Relaxed structures from a DFT study of interstitial C near the interface of SiO2 on the polar faces of 4H-SiC (model 3)

They can include metastable forms and reference structures, such as a clean host or a free molecule. Learned potentials proposed many of the starting structures, and made any amorphous part.

A periodic cell (C92H8O62Si119), relaxed in r2SCAN:
281
Lattice="11.0972 0 0 -0.4268 11.089 0 -0.2774 0.1456 26.3739" pbc="T T T"
C 4.09 4.501 0.623
C 3.271 7.488 0.586
C 0.025 0.058 0.723
C 8.017 0.801 0.654
C 5.011 1.527 0.695
C 1.945 2.19 0.745
C 10.115 3.019 0.71
C 7.091 3.756 0.682
C 1.14 5.229 0.74
C 5.504 9.649 0.662
C 9.283 5.968 0.774
C 6.297 6.709 0.754
C 0.325 8.174 0.78
C 8.508 8.98 0.807
C 2.399 10.412 0.813
Si 3.7 2.754 1.241
Si 9.761 1.27 1.256
Si 6.716 2.025 1.313
Si 0.713 3.505 1.324
Si 8.824 4.243 1.298
Si 5.823 4.987 1.308
Si 2.848 5.748 1.273
Si 8.017 7.204 1.332
Si 5.006 7.946 1.293
Si 7.17 10.188 1.346
Si 4.176 10.883 1.264
Si -0.119 6.46 1.357
Si 2.021 8.66 1.359
Si 10.224 9.449 1.393
Si 1.612 0.546 1.599
C 9.727 1.278 3.184
C 6.722 2.019 3.196
C 3.718 2.761 3.164
C 0.743 3.501 3.217
C 8.847 4.237 3.197
C 5.851 4.983 3.194
C 2.878 5.735 3.179
C -0.102 6.462 3.241
C 8.014 7.216 3.218
C 5.008 7.944 3.19
C 2.038 8.668 3.248
C 7.167 10.164 3.222
C 4.165 10.887 3.183
C 10.178 9.429 3.271
C 1.612 0.543 3.392
Si 6.3 0.295 3.837
Si 8.438 2.51 3.825
Si 5.434 3.256 3.816
Si 2.455 4.003 3.822
Si 10.561 4.737 3.847
Si 7.574 5.476 3.827
Si 4.581 6.219 3.828
Si 6.724 8.433 3.836
Si 3.342 1.046 3.874
Si 0.311 1.794 3.892
Si 1.607 6.948 3.864
Si 9.725 7.699 3.868
Si 3.742 9.169 3.851
Si 0.768 9.888 3.933
Si 8.881 10.654 3.859
C 6.309 0.292 5.731
C 8.445 2.512 5.724
C 5.45 3.256 5.715
C 2.469 4.001 5.726
C 10.579 4.739 5.743
C 7.586 5.475 5.724
C 4.594 6.217 5.724
C 6.731 8.428 5.732
C 3.748 9.173 5.747
C 3.337 1.044 5.761
C 0.33 1.788 5.774
C 1.618 6.952 5.756
C 9.728 7.696 5.759
C 0.771 9.902 5.807
C 8.878 10.648 5.753
Si 6.734 2.021 6.342
Si 8.873 4.243 6.349
Si 5.875 4.984 6.343
Si 1.621 0.553 6.397
Si 9.724 1.285 6.374
Si 3.75 2.773 6.363
Si 0.766 3.514 6.378
Si 2.896 5.722 6.37
Si -0.087 6.465 6.381
Si 8.018 7.2 6.359
Si 5.024 7.936 6.364
Si 2.051 8.67 6.403
Si 10.154 9.416 6.403
Si 7.167 10.148 6.362
Si 4.181 10.893 6.375
C 6.739 2.018 8.225
C 3.751 2.772 8.246
C 8.89 4.246 8.231
C 5.881 4.984 8.23
C 8.033 7.201 8.243
C 7.176 10.139 8.249
C 1.624 0.554 8.291
C 9.736 1.28 8.251
C 0.779 3.513 8.268
C 2.901 5.724 8.261
C -0.072 6.473 8.272
C 5.029 7.932 8.252
C 2.055 8.674 8.292
C 10.166 9.419 8.294
C 4.181 10.891 8.258
Si 7.176 3.752 8.832
Si -0.087 0.057 8.925
Si 8.029 0.782 8.855
Si 5.023 1.536 8.867
Si 2.059 2.282 8.916
Si 10.166 3.003 8.871
Si 4.172 4.489 8.883
Si 1.2 5.238 8.911
Si 9.32 5.977 8.876
Si 6.328 6.711 8.863
Si 3.327 7.438 8.919
Si 0.351 8.194 8.94
Si 8.466 8.913 8.911
Si 5.464 9.656 8.877
Si 2.476 10.402 8.913
C 8.031 0.77 10.726
C 7.19 3.755 10.697
C 6.345 6.715 10.741
C -0.085 0.065 10.836
C 5.021 1.535 10.751
C 2.069 2.289 10.827
C 10.175 2.994 10.751
C 4.173 4.491 10.777
C 1.204 5.24 10.813
C 9.346 5.98 10.761
C 3.327 7.433 10.83
C 8.489 8.902 10.823
C 5.469 9.648 10.76
C 2.48 10.406 10.807
C 0.368 8.206 10.861
Si 6.75 2.022 11.279
Si 8.91 4.246 11.315
Si 5.902 4.986 11.304
Si 1.634 0.56 11.444
Si 9.697 1.294 11.42
Si 0.765 3.517 11.418
Si 8.055 7.157 11.427
Si 5.052 7.918 11.389
Si 7.186 10.134 11.369
Si 4.197 10.889 11.385
Si 3.787 2.782 11.464
Si 2.901 5.703 11.477
Si -0.058 6.476 11.465
Si 2.081 8.698 11.494
Si 10.188 9.434 11.508
C 6.75 2.001 13.09
C 8.945 4.259 13.142
C 5.891 4.991 13.12
C 7.184 10.109 13.236
C 1.645 0.595 13.33
C 9.652 1.304 13.344
C 0.74 3.525 13.303
C 5.068 7.883 13.264
C 4.224 10.883 13.267
C 3.826 2.791 13.438
C 2.902 5.682 13.442
C -0.027 6.49 13.386
C 8.069 7.112 13.351
C 2.127 8.726 13.432
C 10.211 9.46 13.468
Si 6.361 0.326 13.742
Si 6.785 8.354 13.827
Si 3.403 1.037 13.915
Si 0.276 1.8 13.853
Si 8.318 2.656 13.86
Si 5.679 3.304 13.885
Si 10.548 4.769 13.912
Si 7.57 5.271 13.878
Si 4.671 6.143 13.869
Si 2.422 3.919 14.048
Si 1.686 7.002 14.038
Si 9.754 7.69 14.012
Si 3.903 9.164 13.973
Si 8.835 10.653 13.954
Si 0.869 10.001 14.092
C 7.193 3.735 15.106
O 6.485 0.5 15.359
O 3.491 0.891 15.534
O 0.119 1.873 15.466
O 4.909 5.94 15.483
H 9.731 7.663 15.495
O 6.771 8.249 15.452
O 10.252 4.86 15.553
O 4.303 9.144 15.607
O 8.546 10.633 15.587
O 2.085 3.64 15.682
O 1.794 7.207 15.67
O 1.134 10.25 15.736
H 7.198 3.741 16.191
Si 7.205 11.089 16.371
Si 1.055 2.643 16.533
Si 5.637 8.747 16.493
Si 2.52 0.185 16.625
Si 10.579 4.909 17.143
Si 4.759 6.056 17.08
O 8.049 1.306 17.236
Si 1.911 6.805 17.236
O 1.764 1.449 17.34
O 6.445 9.944 17.262
O 0.046 3.435 17.529
O 0.672 5.876 17.536
O 3.227 5.923 17.491
O 5.318 7.528 17.511
O 5.486 4.827 17.827
O 2.967 10.64 17.811
O 9.426 5.529 18.114
O 1.899 7.93 18.377
O 6.035 0.886 18.711
Si 7.532 1.708 18.679
O 7.084 3.208 18.996
Si 5.762 4.139 19.259
O -0.458 7.747 19.425
Si 9.74 6.387 19.498
Si 2.912 10.706 19.459
C 5.344 0.39 19.665
O 8.646 1.19 19.701
Si 1.037 8.429 19.677
O 1.336 10.015 19.695
O 4.579 3.206 19.856
O 8.275 6.833 20.021
O 3.723 9.367 20.081
O 2.941 1.084 20.187
O 6.114 5.298 20.309
O 10.43 5.311 20.523
O 5.952 7.957 20.543
Si 6.866 6.651 20.77
Si 3.757 2.265 20.931
O 1.409 7.891 21.186
Si 4.721 8.786 21.19
Si 8.826 1.55 21.269
O 9.248 3.092 21.415
Si 5.938 0.493 21.506
O 2.821 3.17 21.842
Si 10.196 4.351 21.803
O 7.372 1.154 21.892
O 9.962 0.643 21.951
O 4.817 1.562 21.972
O 5.347 10.057 22.031
O 2.327 5.703 22.143
O 3.887 7.797 22.14
Si 2.356 7.3 22.341
O 7.118 6.474 22.356
O 0.463 3.884 22.527
Si 2.033 4.24 22.729
O 9.403 5.18 22.919
O 8.771 9.621 23.251
Si 9.471 11.071 23.416
Si 8.148 5.977 23.474
O 1.968 7.669 23.91
O -0.145 11.105 24.062
O 8.746 7.258 24.244
O 2.519 4.229 24.291
O 8.987 0.828 24.434
Si 8.113 8.714 24.416
O 6.504 8.627 24.54
O 7.189 2.496 24.638
O 5.107 3.958 24.646
O 7.42 5.111 24.594
O 4.024 6.358 24.743
O 3.997 9.078 24.671
O 5.937 11.132 24.662
Si 3.811 4.788 25.13
Si 3.166 7.724 25.053
Si 7.57 1.03 25.178
Si 6.622 3.872 25.217
Si 5.406 9.674 25.181
Si 0.81 0.407 25.535
O 1.362 1.973 25.696
O 8.602 9.4 25.787
O 1.726 10.548 25.758
H 4.736 1.662 25.97
H 9.879 3.187 25.985
H 0.817 5.372 26.015
H 6.038 6.843 26.033
H 9.049 6.139 26.059
H 0.05 8.33 26.056

A periodic cell (C92H8O62Si119), relaxed in r2SCAN:
281
Lattice="11.0972 0 0 -0.4268 11.089 0 -0.2774 0.1456 26.3739" pbc="T T T"
C 4.107 4.497 0.601
C 3.262 7.485 0.585
C 0.025 0.054 0.734
C 8.018 0.791 0.659
C 5.016 1.526 0.689
C 1.947 2.185 0.741
C 10.117 3.014 0.715
C 7.118 3.764 0.665
C 1.143 5.223 0.735
C 6.299 6.71 0.747
C 5.495 9.646 0.665
C 9.286 5.968 0.779
C 0.322 8.174 0.78
C 8.498 8.987 0.808
C 2.401 10.411 0.827
Si 3.703 2.752 1.228
Si 9.76 1.265 1.261
Si 6.724 2.029 1.3
Si 0.714 3.499 1.324
Si 8.835 4.243 1.306
Si 5.835 4.983 1.294
Si 2.853 5.74 1.26
Si 8.018 7.205 1.329
Si 5.001 7.942 1.291
Si 4.176 10.885 1.27
Si -0.116 6.457 1.357
Si 2.017 8.659 1.365
Si 10.219 9.447 1.395
Si 7.161 10.186 1.357
Si 1.613 0.545 1.607
C 9.722 1.276 3.188
C 6.719 2.022 3.189
C 3.715 2.761 3.156
C 0.739 3.499 3.218
C 8.846 4.237 3.202
C 5.851 4.981 3.184
C 2.876 5.731 3.171
C -0.105 6.46 3.24
C 8.009 7.217 3.216
C 5.002 7.941 3.188
C 7.157 10.164 3.229
C 4.161 10.888 3.187
C 2.032 8.666 3.251
C 10.17 9.426 3.272
C 1.607 0.543 3.398
Si 6.293 0.298 3.838
Si 8.432 2.509 3.826
Si 5.43 3.256 3.811
Si 2.451 4.001 3.82
Si 10.558 4.736 3.849
Si 7.57 5.475 3.826
Si 4.577 6.216 3.823
Si 6.717 8.432 3.838
Si 3.337 1.048 3.876
Si 0.305 1.793 3.895
Si 1.604 6.944 3.863
Si 9.719 7.696 3.868
Si 3.736 9.169 3.852
Si 0.761 9.886 3.935
Si 8.873 10.653 3.862
C 6.298 0.294 5.732
C 8.435 2.511 5.726
C 5.44 3.256 5.712
C 2.46 4 5.725
C 10.57 4.739 5.745
C 7.576 5.475 5.723
C 4.585 6.216 5.721
C 6.72 8.427 5.733
C 3.738 9.173 5.748
C 3.327 1.045 5.763
C 0.319 1.787 5.776
C 1.61 6.95 5.756
C 9.718 7.694 5.76
C 0.76 9.9 5.809
C 8.867 10.647 5.755
Si 6.722 2.022 6.343
Si 8.862 4.242 6.349
Si 5.864 4.984 6.343
Si 1.61 0.553 6.398
Si 9.712 1.284 6.376
Si 3.74 2.773 6.363
Si 0.756 3.514 6.378
Si 2.886 5.72 6.37
Si -0.097 6.464 6.381
Si 8.006 7.199 6.36
Si 5.013 7.936 6.365
Si 2.041 8.669 6.404
Si 10.142 9.414 6.404
Si 7.155 10.148 6.363
Si 4.17 10.894 6.377
C 6.723 2.019 8.227
C 3.737 2.772 8.247
C 8.874 4.247 8.231
C 5.865 4.984 8.231
C 8.016 7.201 8.245
C 1.609 0.553 8.292
C 9.719 1.28 8.252
C 0.765 3.513 8.268
C 2.886 5.723 8.262
C -0.087 6.474 8.272
C 5.013 7.932 8.255
C 2.04 8.674 8.294
C 10.149 9.418 8.295
C 7.159 10.14 8.251
C 4.166 10.891 8.26
Si 7.159 3.753 8.833
Si 10.993 0.057 8.925
Si 8.011 0.782 8.857
Si 5.007 1.536 8.87
Si 2.044 2.282 8.916
Si 10.15 3.003 8.87
Si 4.156 4.488 8.887
Si 1.185 5.238 8.91
Si 9.303 5.978 8.876
Si 6.311 6.711 8.865
Si 3.311 7.438 8.921
Si 0.335 8.195 8.941
Si 8.447 8.914 8.913
Si 5.448 9.656 8.881
Si 2.462 10.401 8.915
C 8.008 0.77 10.729
C 10.155 2.995 10.749
C 7.167 3.756 10.698
C 6.323 6.714 10.745
C -0.107 0.065 10.835
C 5 1.535 10.756
C 2.051 2.289 10.826
C 4.151 4.489 10.784
C 1.183 5.242 10.811
C 9.325 5.982 10.761
C 3.306 7.433 10.833
C 8.462 8.904 10.825
C 5.448 9.65 10.767
C 2.462 10.407 10.812
C 0.346 8.209 10.861
Si 6.728 2.022 11.284
Si 8.887 4.247 11.309
Si 5.879 4.986 11.311
Si 1.613 0.56 11.44
Si 9.674 1.295 11.419
Si 0.746 3.517 11.413
Si 8.032 7.158 11.429
Si 5.03 7.92 11.394
Si 7.161 10.138 11.381
Si 4.178 10.892 11.395
Si 3.766 2.778 11.472
Si 2.878 5.704 11.481
Si -0.078 6.479 11.463
Si 2.059 8.698 11.497
Si 10.159 9.436 11.505
C 6.726 2.003 13.095
C 8.916 4.259 13.132
C 5.863 4.992 13.129
C 1.616 0.593 13.323
C 9.625 1.305 13.341
C 0.719 3.524 13.294
C 5.04 7.887 13.27
C 7.154 10.113 13.253
C 4.204 10.889 13.281
C 2.874 5.684 13.447
C -0.051 6.493 13.384
C 8.041 7.112 13.352
C 2.098 8.729 13.439
C 3.8 2.783 13.46
C 10.17 9.46 13.459
Si 6.34 0.336 13.771
Si 0.249 1.8 13.841
Si 6.758 8.354 13.836
Si 3.369 1.024 13.931
Si 8.295 2.659 13.859
Si 5.657 3.305 13.896
Si 10.523 4.766 13.889
Si 7.547 5.271 13.881
Si 4.643 6.146 13.875
Si 1.658 7.005 14.047
Si 9.726 7.689 14.009
Si 3.878 9.17 13.98
Si 8.802 10.661 13.971
Si 2.396 3.92 14.05
Si 0.814 9.998 14.066
C 7.176 3.736 15.111
O 6.482 0.548 15.387
O 0.093 1.873 15.453
O 10.217 4.839 15.521
O 4.862 5.952 15.49
H 9.709 7.665 15.492
O 6.742 8.236 15.46
O 3.422 0.82 15.554
O 4.283 9.164 15.611
O 8.514 10.667 15.604
O 2.052 3.645 15.685
O 1.764 7.213 15.687
O 0.995 10.247 15.713
H 7.182 3.735 16.196
Si 7.184 11.125 16.424
Si 1.014 2.65 16.525
Si 5.615 8.759 16.497
Si 2.385 0.156 16.608
Si 10.517 4.886 17.108
Si 4.721 6.073 17.087
Si 1.856 6.78 17.247
O 1.706 1.451 17.341
O 6.431 9.943 17.266
O 8.053 1.28 17.352
O -0.005 3.427 17.516
O 0.6 5.864 17.515
O 3.187 5.925 17.509
O 5.262 7.55 17.516
O 5.484 4.865 17.825
O 2.648 10.483 17.834
O 9.322 5.489 18.03
O 1.799 7.862 18.445
O 5.365 0.571 18.698
Si 7.712 1.758 18.841
O 7.097 3.253 18.99
Si 5.733 4.111 19.229
O 10.486 7.638 19.442
C 6.284 0.727 19.497
Si 9.609 6.259 19.457
Si 2.553 10.544 19.451
O 4.514 3.154 19.708
Si 0.878 8.239 19.738
O 9.042 1.617 19.753
O 1.112 9.848 19.854
O 8.154 6.679 20.008
O 3.749 9.585 20.02
O 2.994 0.949 20.106
O 5.97 5.227 20.371
O 10.383 5.151 20.377
O 5.853 7.884 20.517
Si 3.804 2.171 20.805
Si 6.756 6.572 20.797
Si 4.714 8.88 21.105
O 1.312 7.655 21.2
Si 6.153 0.52 21.384
Si 9.004 1.675 21.366
O 4.936 1.51 21.779
O 2.865 3.051 21.768
O 9.305 3.181 21.832
Si 10.292 4.459 21.836
O 7.545 1.178 21.896
O 5.496 10.085 21.89
O 10.087 0.662 21.992
O 2.653 5.669 22.113
O 3.794 8.012 22.09
Si 2.394 7.251 22.33
O 7.093 6.429 22.378
O 0.608 4.051 22.483
Si 2.209 4.218 22.658
O 9.611 5.55 22.791
O 8.728 9.636 23.248
Si 8.229 6.011 23.439
Si 9.483 11.061 23.435
O 1.965 7.597 23.892
O -0.143 11.034 24.101
O 2.656 4.17 24.231
O 8.663 7.283 24.318
O 9.003 0.835 24.445
Si 8.05 8.746 24.42
O 7.716 4.93 24.494
O 6.444 8.62 24.523
O 7.126 2.434 24.646
O 5.24 4.11 24.603
O 4.041 6.392 24.744
O 3.947 9.101 24.678
O 5.939 11.107 24.657
Si 3.882 4.811 25.107
Si 3.147 7.727 25.053
Si 7.573 0.996 25.183
Si 6.725 3.876 25.188
Si 5.369 9.673 25.183
Si 0.811 0.393 25.552
O 1.354 1.966 25.694
O 8.534 9.45 25.784
O 1.733 10.545 25.774
H 4.744 1.656 25.964
H 9.876 3.183 25.99
H 0.814 5.364 26.009
H 6.038 6.853 26.025
H 9.048 6.129 26.065
H 0.046 8.33 26.056

A periodic cell (C92H8O62Si119, charge +1, net moment 1 μB), relaxed in r2SCAN:
281
Lattice="11.0972 0 0 -0.4268 11.089 0 -0.2774 0.1456 26.3739" pbc="T T T"
C 4.131 4.504 0.597
C 3.264 7.492 0.6
C 0.027 0.053 0.735
C 8.021 0.785 0.665
C 5.025 1.527 0.686
C 1.955 2.183 0.73
C 10.125 3.012 0.718
C 7.136 3.761 0.685
C 1.153 5.222 0.732
C 5.5 9.641 0.67
C 9.295 5.97 0.789
C 6.308 6.709 0.751
C 0.327 8.175 0.78
C 8.499 8.978 0.809
C 2.406 10.415 0.824
Si 3.713 2.757 1.22
Si 9.761 1.265 1.264
Si 6.731 2.026 1.307
Si 0.72 3.5 1.324
Si 8.849 4.244 1.319
Si 5.852 4.982 1.304
Si 2.863 5.741 1.262
Si 8.024 7.203 1.34
Si 5.007 7.94 1.301
Si 4.182 10.887 1.272
Si -0.108 6.459 1.36
Si 2.017 8.663 1.375
Si 10.219 9.446 1.394
Si 7.166 10.182 1.362
Si 1.613 0.547 1.608
C 3.72 2.763 3.15
C 9.725 1.277 3.188
C 6.723 2.021 3.193
C 0.746 3.499 3.216
C 8.855 4.238 3.21
C 5.859 4.982 3.189
C 2.884 5.731 3.17
C -0.097 6.461 3.241
C 8.013 7.216 3.223
C 5.007 7.942 3.193
C 7.161 10.163 3.232
C 4.165 10.89 3.186
C 2.035 8.671 3.255
C 10.172 9.427 3.27
C 1.611 0.546 3.396
Si 6.297 0.299 3.841
Si 8.436 2.511 3.829
Si 5.434 3.257 3.811
Si 2.457 4.003 3.819
Si 7.575 5.476 3.832
Si 4.582 6.217 3.826
Si 6.721 8.433 3.843
Si 3.341 1.051 3.874
Si 0.307 1.796 3.896
Si 10.564 4.739 3.852
Si 1.609 6.946 3.864
Si 9.723 7.698 3.87
Si 3.74 9.172 3.854
Si 0.762 9.889 3.937
Si 8.875 10.654 3.863
C 6.3 0.296 5.732
C 8.437 2.513 5.726
C 5.442 3.258 5.71
C 2.464 4.002 5.723
C 10.574 4.742 5.744
C 7.579 5.477 5.726
C 4.588 6.219 5.722
C 6.722 8.429 5.735
C 3.741 9.176 5.748
C 3.33 1.048 5.761
C 0.321 1.79 5.775
C 1.614 6.954 5.755
C 9.721 7.697 5.759
C 0.761 9.904 5.808
C 8.869 10.649 5.754
Si 6.724 2.023 6.344
Si 8.866 4.244 6.349
Si 5.867 4.985 6.343
Si 1.613 0.556 6.398
Si 9.714 1.286 6.375
Si 3.744 2.775 6.363
Si 0.76 3.516 6.377
Si 2.891 5.723 6.369
Si -0.092 6.467 6.38
Si 8.01 7.202 6.361
Si 5.016 7.938 6.366
Si 2.044 8.673 6.403
Si 10.145 9.417 6.404
Si 7.157 10.15 6.364
Si 4.173 10.896 6.378
C 9.719 1.284 8.249
C 6.722 2.022 8.226
C 3.738 2.776 8.245
C 8.874 4.251 8.228
C 5.865 4.988 8.229
C 8.016 7.205 8.242
C 7.158 10.144 8.25
C 1.61 0.558 8.29
C 0.766 3.518 8.264
C 2.887 5.728 8.259
C -0.086 6.48 8.268
C 5.013 7.938 8.254
C 2.04 8.68 8.291
C 10.148 9.423 8.293
C 4.165 10.896 8.26
Si 7.16 3.755 8.831
Si 10.994 0.062 8.921
Si 8.011 0.786 8.856
Si 5.007 1.539 8.873
Si 2.045 2.287 8.913
Si 10.151 3.007 8.866
Si 4.156 4.492 8.886
Si 1.185 5.244 8.904
Si 9.305 5.982 8.871
Si 6.311 6.715 8.863
Si 3.311 7.443 8.918
Si 0.336 8.2 8.938
Si 8.446 8.919 8.91
Si 5.448 9.661 8.883
Si 2.463 10.406 8.916
C 8.005 0.777 10.727
C 10.153 3 10.743
C 7.165 3.759 10.695
C 6.32 6.719 10.739
C -0.11 0.072 10.828
C 4.997 1.539 10.76
C 2.049 2.297 10.82
C 4.147 4.496 10.78
C 1.179 5.251 10.8
C 9.326 5.987 10.753
C 3.302 7.442 10.828
C 8.457 8.911 10.818
C 5.445 9.656 10.769
C 2.461 10.414 10.813
C 0.345 8.218 10.857
Si 6.725 2.027 11.287
Si 8.884 4.254 11.303
Si 5.878 4.991 11.304
Si 1.609 0.57 11.432
Si 9.671 1.302 11.413
Si 0.742 3.528 11.402
Si 8.031 7.163 11.418
Si 5.026 7.925 11.39
Si 7.159 10.146 11.38
Si 4.176 10.896 11.404
Si 3.762 2.786 11.471
Si 2.87 5.714 11.469
Si -0.081 6.489 11.456
Si 2.057 8.707 11.498
Si 10.151 9.444 11.496
C 6.722 2.006 13.099
C 8.913 4.266 13.125
C 5.862 4.995 13.12
C 1.608 0.606 13.312
C 9.621 1.315 13.332
C 0.714 3.54 13.28
C 8.043 7.114 13.33
C 5.037 7.888 13.265
C 7.151 10.122 13.253
C 4.201 10.89 13.298
C 2.861 5.699 13.423
C -0.054 6.506 13.376
C 2.092 8.742 13.447
C 10.156 9.469 13.443
C 3.794 2.791 13.462
Si 6.337 0.341 13.784
Si 0.242 1.819 13.824
Si 6.761 8.355 13.813
Si 3.359 1.029 13.927
Si 8.292 2.667 13.856
Si 5.655 3.312 13.897
Si 10.517 4.783 13.877
Si 7.544 5.28 13.873
Si 4.63 6.143 13.852
Si 2.391 3.944 14.033
Si 1.651 7.018 14.047
Si 9.718 7.699 13.997
Si 3.878 9.164 13.999
Si 0.789 10.01 14.041
Si 8.797 10.676 13.97
C 7.176 3.745 15.109
O 6.48 0.546 15.404
O 0.08 1.924 15.435
O 6.777 8.217 15.428
O 10.209 4.876 15.509
O 4.787 5.886 15.461
H 9.699 7.679 15.48
O 3.382 0.814 15.555
O 4.296 9.103 15.635
O 8.522 10.711 15.609
O 2.038 3.71 15.673
O 1.762 7.23 15.694
O 0.902 10.288 15.69
H 7.185 3.739 16.194
Si 7.175 11.094 16.438
Si 0.986 2.727 16.498
Si 5.654 8.688 16.491
Si 2.268 0.219 16.563
Si 10.496 4.928 17.095
Si 4.718 6.006 17.056
O 6.448 9.889 17.246
O 1.669 1.533 17.322
Si 1.841 6.818 17.26
O 7.939 1.176 17.485
O -0.024 3.476 17.508
O 0.574 5.912 17.52
O 5.423 7.406 17.458
O 3.195 6.012 17.558
O 5.421 4.743 17.756
O 2.419 10.548 17.848
O 9.293 5.483 18.03
O 1.739 7.897 18.485
O 4.464 9.349 18.687
Si 7.599 1.627 18.972
O 6.981 3.118 19.021
Si 5.651 4.019 19.172
Si 2.271 10.62 19.441
Si 9.59 6.18 19.483
O 10.408 7.597 19.49
O 4.398 3.074 19.58
O 6.547 0.61 19.712
C 3.917 9.547 19.732
O 8.979 1.624 19.816
Si 0.786 8.196 19.776
O 0.945 9.827 19.936
O 2.862 0.973 20.139
O 8.141 6.498 20.096
O 5.862 5.14 20.32
O 10.445 5.096 20.356
Si 3.781 2.168 20.772
O 5.944 7.751 20.772
Si 6.755 6.355 20.885
O 1.285 7.633 21.222
Si 4.864 8.829 21.244
Si 6.269 0.593 21.32
Si 9.025 1.702 21.423
O 4.954 1.461 21.635
O 2.953 3.088 21.785
Si 10.377 4.466 21.845
O 5.582 10.154 21.827
O 9.392 3.19 21.89
O 10.084 0.643 22.013
O 7.559 1.272 22.008
O 2.731 5.72 22.141
O 3.714 8.161 22.119
O 7.083 6.069 22.44
Si 2.372 7.28 22.367
O 0.7 4.081 22.488
Si 2.294 4.253 22.672
O 9.713 5.592 22.777
O 8.707 9.618 23.257
Si 8.306 5.892 23.471
Si 9.467 11.041 23.455
O 1.936 7.616 23.92
O -0.155 11.008 24.114
O 2.755 4.173 24.233
O 8.595 7.24 24.287
Si 8.014 8.712 24.409
O 8.994 0.836 24.457
O 6.403 8.599 24.488
O 5.363 4.281 24.596
O 7.958 4.778 24.562
O 7.033 2.395 24.672
O 4.035 6.443 24.746
O 3.919 9.129 24.693
O 5.943 11.079 24.656
Si 3.952 4.859 25.113
Si 3.126 7.754 25.08
Si 7.559 0.98 25.191
Si 6.795 3.872 25.213
Si 5.359 9.663 25.192
Si 0.806 0.389 25.555
O 1.359 1.962 25.69
O 8.505 9.409 25.774
O 1.735 10.55 25.778
H 4.761 1.655 25.961
H 9.878 3.188 25.993
H 0.824 5.364 26.007
H 6.047 6.854 26.03
H 9.055 6.129 26.075
H 0.054 8.332 26.056
